{"compound": "Ba2NiSb2", "space_group": "Ibam", "method": "r²SCAN+rVV10", "Sb 5p PDOS per atom integrated over occupied states": 4.5, "Sb 5p-band center vs. E_F (occupied states) [eV]": -2.07}
{"compound": "CaPd2Al2", "space_group": "I4/mmm", "method": "r2SCAN", "average Bader charge of Ca [e]": 1.43, "average Bader charge of Pd [e]": -2.09, "average Bader charge of Al [e]": 1.37}
{"compound": "SrMnOS", "space_group": "Pnma", "method": "r2SCAN", "splitting between the top valence band and the next same-spin band [eV]": 0.00}
{"compound": "BaAg2TiS4", "space_group": "I222", "method": "r²SCAN shifted to the HSE06 gap", "refractive index n along [100] at λ = 589 nm": 2.87, "refractive index for 589 nm light polarised parallel to the b-axis": 3.00, "refractive index n_c at 589 nm": 2.63}
{"compound": "CsBa2NpI8", "space_group": "P2/m", "method": "r²SCAN+U", "theoretical minimum direct band gap [eV]": 2.71, "theoretical E_g^SOC [eV]": 2.56}
{"compound": "WNi3Pt12", "space_group": "P4/mmm", "method": "r2SCAN", "mean Bader atomic volume of tungsten [Å³]": 12.2, "mean Bader atomic volume of nickel [Å³]": 10.1, "mean Bader atomic volume of platinum [Å³]": 15.9}
{"compound": "CaPd4CuSn2", "space_group": "R-3m", "method": "r2SCAN", "optical reflectivity R at 450 nm [%]": 42, "optical reflectivity R at 550 nm [%]": 52, "optical reflectivity R at 633 nm [%]": 57, "optical reflectivity R at 650 nm [%]": 58}
{"compound": "Ca3HfNb3N8", "space_group": "R-3m", "method": "r2SCAN", "Hf 5d PDOS per atom integrated over occupied states": 2.1, "Hf 5d-band center vs. E_F (occupied states) [eV]": -4.32, "Nb 4d PDOS per atom integrated over occupied states": 2.9, "Nb 4d-band center vs. E_F (occupied states) [eV]": -4.65, "N 2p PDOS per atom integrated over occupied states": 4.3, "N 2p-band center vs. E_F (occupied states) [eV]": -3.79}
{"compound": "SnS", "space_group": "R3m", "method": "r²SCAN+rVV10", "electric field gradient (EFG) V_zz at tin nuclei [×10²¹ V/m²]": -1.27, "Sn-site field-gradient asymmetry parameter": 0.00, "electric field gradient (EFG) V_zz at sulfur nuclei [×10²¹ V/m²]": -0.54, "S-site field-gradient asymmetry parameter": 0.00, "magnitude of the S quadrupole coupling constant [MHz]": 0.908, "highest-frequency S NQR line [MHz]": 0.454}
{"compound": "Y2Pd5Ge3", "space_group": "Cmc21", "method": "r2SCAN", "intraband plasma frequency [eV]": 2.35, "rms band velocity at the Fermi level [×10⁵ m/s]": 3.13, "interconnect figure of merit ρλ [×10⁻¹⁶ Ω m²]": 29.7, "smallest principal plasma frequency [eV]": 1.13, "maximum plasma frequency [eV]": 3.39, "ρλ product along the best axis [×10⁻¹⁶ Ω m²]": 15.2}
{"compound": "Pd8Sn2P", "space_group": "C2/m", "method": "r2SCAN", "density of states at the Fermi level with spin-orbit coupling [per eV per atom]": 0.33}
{"compound": "pentahydroborite (CaB2O(OH)6·2H2O)", "observed": "refractive index = 1.544 (pentahydroborite, at 589 nm, greatest principal value)", "method": "r²SCAN+rVV10 shifted to the HSE06 gap", "RI (long-wavelength limit)": 1.54, "high-frequency dielectric constant": 2.37, "real refractive index (589 nm)": 1.55, "long-wavelength Δn": 0.024, "Δn(589 nm)": 0.024, "Abbe value": 90}
{"compound": "ScFe2Ge2", "space_group": "I4/mmm", "method": "r2SCAN", "spectral extent of optical hyperbolicity [eV]": 0.00, "mean imaginary dielectric constant ε₂ due to interband transitions at wavelengths of 800 to 2500 nm": 31}
{"compound": "Ca2Hf3S8", "space_group": "C2/m", "method": "r2SCAN", "effective hole mass m_h along the reciprocal axis a* [m_0]": 0.72, "m_h* along c [m_0]": 1.3, "m_h* along b [m_0]": 3.3}
{"compound": "Cs2Mg3SiAs4", "space_group": "C222", "method": "r²SCAN+rVV10", "Pugh's ductility index (B/G)": 1.42, "longitudinal acoustic velocity [km/s]": 3.74, "transverse sound velocity [km/s]": 2.25, "Debye-averaged speed of sound [km/s]": 2.49, "characteristic Debye temperature Θ [K]": 245, "minimum phonon thermal conductivity [W m⁻¹ K⁻¹]": 0.50}
{"compound": "K2NbH6", "space_group": "P-62m", "method": "r2SCAN", "formation energy from the elements [eV per atom]": -0.23}